r2SCAN+rVV10 gives the reaction PH2* + H* → PH* + H2(g) (elimination from an adsorbed fragment; the group's H leaves with the other site's H) at a threefold atom at the trench's edge and the dimer atom that it bears (Ga-PH2 and As-H) on otherwise clean (001) surface of GaAs in the β2(2×4) structure (periodic surface cell, 2.55 nm²) (remark: the path's product lies well above the lowest) a difference in zero-point energy between the separated products and the reactant state (products minus reactant) of -0.17 eV.